Simulation summary

At the r²SCAN with HSE06 band edges level, Mg on Al's site in CaAl4O7 (space group C2/c) (site 8f at 0.12 0.44 0.74) (remark: further charges may be stable) shows a (0/-1) defect level above the top of the valence band of 1.87 eV and a (0/-1) defect level below the bottom of the conduction band of 3.95 eV.
According to r²SCAN+rVV10 with HSE06 band edges, I vacancy in CuC3NH4I (space group P-1) (remark: further charges may be stable) has a (+1/-1) defect level above the top of the valence band of 1.65 eV and a (+1/-1) defect level below the bottom of the conduction band of 0.38 eV.
At the r²SCAN+rVV10 with HSE06 band edges level, a native Ca interstitial in Ba2CaBi2 (space group Cmc21, No. 36) (remark: further charges may be stable) shows a (+2/+1) defect level above the top of the valence band of 1.28 eV, a (+2/+1) defect level below the bottom of the conduction band of 0.09 eV, a (+1/0) defect level above the top of the valence band of 1.34 eV and a (+1/0) defect level below the bottom of the conduction band of 0.02 eV.
At the HSE06 level, Bi vacancy in Sr2Bi2O2Se3 (space group C2/m) shows a (-1/-3) defect level above the top of the valence band of 0.69 eV and a (-1/-3) defect level below the bottom of the conduction band of 0.99 eV.
At the r²SCAN+rVV10 with HSE06 band edges level, Co on As's site in As2Se2S (space group C2/m) (site 4i at 0.29 0 0.87) (remark: further charges may be stable) shows a (0/-1) defect level above the top of the valence band of 0.71 eV, a (0/-1) defect level below the bottom of the conduction band of 0.40 eV, a (-1/-3) defect level above the top of the valence band of 0.88 eV, a (-1/-3) defect level below the bottom of the conduction band of 0.23 eV, a (-3/-4) defect level above the top of the valence band of 0.94 eV and a (-3/-4) defect level below the bottom of the conduction band of 0.17 eV.
At the r²SCAN+rVV10 with HSE06 band edges level, F on the Te site in Cu2MgGeTe4 (space group I-42m, No. 121) shows a (+1/-1) defect level above the top of the valence band of 0.25 eV and a (+1/-1) defect level below the bottom of the conduction band of 0.63 eV.
According to HSE06, Tb on Sr's site in Sr3W2O9 (space group C2/c) (site 4e at 0 0.24 0.25) (remark: further charges may be stable; 4f levels left out) has a (+1/0) defect level above the top of the valence band of 3.77 eV and a (+1/0) defect level below the bottom of the conduction band of 0.53 eV.
According to HSE06, a Ga vacancy in hexagonal digallium trisulfide (at (0.01, 0.33, 0), Wyckoff 6a) has a (-1/-2) defect level above the top of the valence band of 2.00 eV, a (-1/-2) defect level below the bottom of the conduction band of 0.92 eV, a (-2/-3) defect level above the top of the valence band of 2.10 eV and a (-2/-3) defect level below the bottom of the conduction band of 0.83 eV.
According to DD-RSH-CAM, In on the Cd site in Cu2CdGeTe4 (space group I-42m, No. 121) has a (+1/0) defect level above the top of the valence band of 0.79 eV and a (+1/0) defect level below the bottom of the conduction band of 0.02 eV.
According to r²SCAN with HSE06 band edges, Si on Sb's site in Sr2GaSbO6 (space group I4/m) (remark: further charges may be stable) has a (0/-1) defect level above the top of the valence band of 1.40 eV and a (0/-1) defect level below the bottom of the conduction band of 1.84 eV.
At the r²SCAN+rVV10 with HSE06 band edges level, interstitial H in MgCdGe2As4 (space group I-4) shows a (+1/-1) defect level above the top of the valence band of 0.88 eV and a (+1/-1) defect level below the bottom of the conduction band of 0.23 eV.
According to r²SCAN with HSE06 band edges, N on O's site in Ba2SrTeO6 (space group R-3) has a (0/-1) defect level above the top of the valence band of 2.45 eV and a (0/-1) defect level below the bottom of the conduction band of 2.83 eV.
According to HSE06, a Cu interstitial defect in molybdic anhydride (space group P63/m, No. 176) (remark: further charges may be stable) has a (+2/+1) defect level above the top of the valence band of 1.63 eV, a (+2/+1) defect level below the bottom of the conduction band of 2.69 eV, a (+1/0) defect level above the top of the valence band of 3.69 eV and a (+1/0) defect level below the bottom of the conduction band of 0.63 eV.
According to HSE06, As on the S site in Zn3P2S8 (space group P-4n2, No. 118) (8i site at (0.02, 0.75, 0.86)) has a (+1/0) defect level above the top of the valence band of 0.82 eV, a (+1/0) defect level below the bottom of the conduction band of 2.64 eV, a (0/-1) defect level above the top of the valence band of 1.45 eV and a (0/-1) defect level below the bottom of the conduction band of 2.01 eV.
According to HSE06, Ba on In's site in BaIn2O4 (space group P21/m) (site 2e at 0.35 0.25 0.87) has a (0/-1) defect level above the top of the valence band of 0.84 eV and a (0/-1) defect level below the bottom of the conduction band of 2.86 eV.
At the DD-RSH-CAM level, a Se-on-Cd antisite defect in Cd4SeS3 (space group Pmn21, No. 31) (Wyckoff position 4b at (0.24, 0.66, 0.98)) shows a (-1/-2) defect level above the top of the valence band of 2.30 eV and a (-1/-2) defect level below the bottom of the conduction band of 0.31 eV.
According to HSE06, a native Mg interstitial in Mg6Se5S (space group C2/m, No. 12) (remark: further charges may be stable) has a (+2/+1) defect level above the top of the valence band of 2.53 eV and a (+2/+1) defect level below the bottom of the conduction band of 0.25 eV.
At the r²SCAN with HSE06 band edges level, an O-on-I antisite defect in Ra2B5O9I (space group Pnn2, No. 34) (at (0, 0, 0.64), Wyckoff 2a) shows a (0/-1) defect level above the top of the valence band of 1.40 eV and a (0/-1) defect level below the bottom of the conduction band of 3.95 eV.
At the HSE06 level, F on the Te site in Rb2Te3 (space group Pnma, No. 62) (direct coordinates 0.24 0.25 0.78, Wyckoff symbol 4c) shows a (+1/0) defect level above the top of the valence band of 0.50 eV, a (+1/0) defect level below the bottom of the conduction band of 0.88 eV, a (0/-1) defect level above the top of the valence band of 0.65 eV and a (0/-1) defect level below the bottom of the conduction band of 0.73 eV.
At the r²SCAN+rVV10 with HSE06 band edges level, vanadium on the In site in Ba3InSe4Br (space group I4/mcm, No. 140) shows a (+2/+1) defect level above the top of the valence band of 0.80 eV, a (+2/+1) defect level below the bottom of the conduction band of 2.35 eV, a (+1/0) defect level above the top of the valence band of 1.50 eV, a (+1/0) defect level below the bottom of the conduction band of 1.65 eV, a (0/-1) defect level above the top of the valence band of 2.15 eV and a (0/-1) defect level below the bottom of the conduction band of 1.00 eV.
At the r²SCAN with HSE06 band edges level, O on the Se site in OsSbSe (space group P21/c, No. 14) (remark: further charges may be stable) shows a (0/-2) defect level above the top of the valence band of 1.38 eV and a (0/-2) defect level below the bottom of the conduction band of 0.41 eV.
According to r²SCAN+rVV10 with HSE06 band edges, S on Se's site in Sb4Se3S3 (space group Pmc21) (site 2a at 0 0.38 0.53) (remark: further charges may be stable) has a (0/-2) defect level above the top of the valence band of 1.32 eV and a (0/-2) defect level below the bottom of the conduction band of 0.17 eV.
According to r²SCAN with HSE06 band edges, N on the O site in YCuOSe (space group P4/nmm, No. 129) has a (0/-1) defect level above the top of the valence band of 0.04 eV and a (0/-1) defect level below the bottom of the conduction band of 2.39 eV.
At the r²SCAN+rVV10 with HSE06 band edges level, Se on the As site in cadmium diarsenide (space group I4122, No. 98) (remark: further charges may be stable) shows a (+1/0) defect level above the top of the valence band of 0.92 eV and a (+1/0) defect level below the bottom of the conduction band of 0.01 eV.